First-principles data

compound & space group & method & remark & mean electron mass [electron masses] \\
\hline
InSbF6 & C2/m & HSE06 & doubtful: the cell may not be fully relaxed & 0.51 \\
orthorhombic ordered Zr$_{0.5}$Ti$_{0.5}$O$_{2}$ & Pmmm & PBEsol & doubtful & 1.00 \\